DFT results

r²SCAN run on Ba3AlSn2 in Pnma finished: calculated Eg = 0.0 eV
r²SCAN run on NS5Y6 in C2/m finished: formation energy per atom = -2.2 eV per atom
r²SCAN run on Ta4Mo3Ir in Pmmm finished: elastic tensor component C44 = 149 GPa, elastic tensor component C55 = 82.3 GPa, elastic tensor component C66 = 95.0 GPa
r²SCAN run on NTa2Zr in P4/nmm finished: modulus of rigidity = 81.2 GPa, modulus of elasticity = 216 GPa, Poisson ratio = 0.33, crystallographic density Dx = 12.6 g/cm³, bulk modulus −V(∂P/∂V) = 215 GPa, elastic anisotropy (universal index) = 0.46